DFT results

According to DFT (r2SCAN), Cs2RbNa15As6 (P31m) has a median energy of the optical transitions of 2.883 eV and an energy of mixing from RbNa5As2 and CsNa5As2 in the P3m1 structure of 1.405 meV/atom.